DFT results

Crystal & Symmetry & Case & Functional & Root-mean-square displacement of Ga along one axis at 0 K by HSE06 [Å] & Root-mean-square displacement of Ga along one axis at 298 K by HSE06 [Å] \\
\hline
GaCrO3 & C2/m & element: Ga & harmonic phonons in HSE06 (as a correction to r2SCAN's, with PBEsol+U's Born charges) & 0.0353 & 0.061 \\